Calculated properties

- aqueous cleavage of the Si-N bond of Si(NH2)3-NHSiH3 (a cluster model of silicon nitride) by water (helped by acetic acid), microsolvated by 3 extra waters, 1 mol/L etchant, associative route: LC-ωPBE-D3(BJ)/SMD//B3LYP-D4 (remark: this method missed its lab check; ωB97M-V's Si-N barriers are far below those from measured etch rates) activation free energy at 25 °C (largest rise from the reactants or any earlier minimum) 25.9 kJ mol⁻¹, log10 of the per-bond transition state theory rate in s⁻¹ at 25 °C in 1 M etchant 8.3
- aqueous reaction of water with the HfO<sub>2</sub> model cluster Hf(OH)<sub>3</sub>-OHf(OH)<sub>3</sub> that breaks the Hf–O bond, extra explicit H2O: 3, medium: pure water, reaction: hydrolysis: PBE0-D3(BJ)/SMD//B3LYP-D4 (remark: this method missed its lab check; the metal has fewer neighbors than in many solids, so may react far more easily than its film; the metal may hold too few waters; ωB97M-V's barriers on metals are below measured ones; forms with a further bridge, which can be much lower, were left out) activation free energy at 25 °C (largest rise from the reactants or any earlier minimum) 59.5 kJ mol⁻¹, base-10 logarithm of the per-bond Eyring rate (s⁻¹) in neat water at 25 °C 2.4